Computed values

## Pt in Fm-3m, No. 225, substitutional Pd on the Pt site at the 1/2⟨110⟩ 60° dislocation, Burgers vector b = 1/2⟨110⟩, ξ = ⟨110⟩, glide on (111), linear defect density of 1 per 8.3 Å
PBEsol results
dNN(Pd) in the bulk: 2.76 angstrom
net charge on the palladium atom from Löwdin population analysis, in the bulk: 0.17 e